Calculations on Co on Hf's site in monoclinic HfO2 in P21/c (net spin 5 μB at charge 0 and 4 μB at charge -1) with DD-r2SCAN + one-dimensional multiphonon theory with HSE06 coupling (remark: the same atoms are lower as another defect; the host also self-traps holes; from an extrapolated curve; near or past the s-wave limit, so it only shows fast capture; such values missed their lab check badly, and real capture can be far faster) yield a direct MPE hole capture cross section at 300 K (initial charge -1) of 7.5e-13 cm².